DFT results

Crystal & Case & Functional & Remark & Result \\
\hline
single H atom inserted into amorphous Ru$_{72}$B$_{28}$ & mean over cells, without zero-point energy & PBEsol on rescaled r2SCAN geometries & the same calculation in r2SCAN missed its lab check on diffusion barriers; a learned potential made the glass & solution energy at the most stable site (per atom, from H2 gas) -0.19 eV \\
single N atom inserted into amorphous Ir$_{45}$Ta$_{55}$ & mean over cells, without zero-point energy & RPBE on rescaled r2SCAN geometries & not checked against measurements; a learned potential made the glass & solution energy at the most stable site (per atom, from N2 gas) -1.99 eV \\
single O atom inserted into amorphous TiN & in one cell, at the most stable site, with nearby atoms Ti 1.94, Ti 1.94, Ti 2.01 Å away, without zero-point energy & r²SCAN & not checked against measurements; the glass itself settled at a site, which makes this unsure; a most stable site has a host atom moved to another place, and a lower one may have been missed; a learned potential made the glass & solution energy at the most stable site (per atom, from triplet O2 gas) -5.37 eV \\
single Cl atom inserted into amorphous Ru$_{72}$B$_{28}$ & mean over cells, without zero-point energy & RPBE on rescaled r2SCAN geometries & not checked against measurements; a most stable site has a host atom moved to another place, and a lower one may have been missed; a site's energy may be too low, if the glass itself settled; a cell of the glass isn't fully settled; a learned potential made the glass & solution energy at the most stable site (per atom, from Cl2 gas) 2.25 eV \\
single C atom inserted into amorphous Ir$_{45}$Ta$_{55}$ & in one cell, at the most stable site, with nearby atoms Ta 2.11, Ta 2.14, Ta 2.19, Ta 2.22, Ta 2.34, Ta 2.42 Å away, without zero-point energy & PBEsol on rescaled r2SCAN geometries & not checked against measurements; a learned potential made the glass & solution energy at the most stable site (per atom, from diamond) -1.59 eV \\